Simulation summary

- adsorbed Rh(C2H4)2(acac) on rhodium (111) carrying 11.4 Al adatoms/nm², 1.57 nm² cell, acac: acetylacetonate: optB88-vdW//rev-vdW-DF2 (remark: the same calculation in rev-vdW-DF2 missed its lab check on clean surfaces; the surface itself rearranges; it may split as it lands; the layer has a lower arrangement that the search missed; the search may have missed a lower arrangement of the layer) adsorption energy (negative if bound) -4.82 eV
- SiH3(NiPr2) adsorbate on a hydroxylated monoclinic HfO2(001) surface with a bridging OH coverage of 7.6 per nm², undissociated, 0.95 molecules/nm²: rev-vdW-DF2//r2SCAN+rVV10 (remark: not checked against measurements) adsorption energy (negative if bound) -0.79 eV
- N2 adsorbed on the Mo(110) surface at an ethylbenzene precoverage of 1.7 nm⁻², 1.75 nm² cell, PhEt: ethylbenzene: rev-vdW-DF2 (remark: this method missed its lab check on clean surfaces; the search may have missed a lower arrangement of the layer) adsorption energy (negative if bound) -1.64 eV
- IrCl(CO)3 on Ir(111) with 5.8 preadsorbed NH per nm², slab area 1.03 × 10⁻¹⁴ cm² per cell: RPBE//rev-vdW-DF2 (remark: the same calculation in rev-vdW-DF2 missed its lab check on clean surfaces; a bond is so stretched that an adsorbate may be little more than its pieces; the layer rearranges into a higher form than its reference, and a lower one may exist) adsorption energy (negative if bound) -0.94 eV
- MoO2Cl2 adsorbed on Ge(111), with one H on each top Ge atom, coverage 0.80 per nm², intact: RPBE-D3//r2SCAN+rVV10 (remark: not checked against measurements) adsorption energy (negative if bound) -0.37 eV
- RuO4 on Ru(0001) with 5.9 preadsorbed CH3 per nm², slab area 1.02 × 10⁻¹⁴ cm² per cell: RPBE//rev-vdW-DF2 (remark: the same calculation in rev-vdW-DF2 missed its lab check on clean surfaces; an adsorbed state may be short-lived; it may split as it lands) adsorption energy (negative if bound) -1.49 eV
- CF2 adsorption on AlN(10-10) bearing Al–OH and N–H terminations, one per top atom, undissociated, 1.08 molecules/nm²: RPBE-D3//r2SCAN+rVV10 (remark: not checked against measurements; the surface is metastable, as it has a lower form; at best metastable, as a reacted form is lower in r2SCAN+rVV10) adsorption energy (negative if bound) -0.18 eV
- Si2Cl6 adsorbed on Si/Ti-terminated C54-TiSi2(131) (axes a < b < c): RPBE//rev-vdW-DF2 (remark: the same calculation in rev-vdW-DF2 missed its lab check) adsorption energy (negative if bound) 0.22 eV, formation energy (against HCl(g), SiH4(g) and H2(g)) -3.79 eV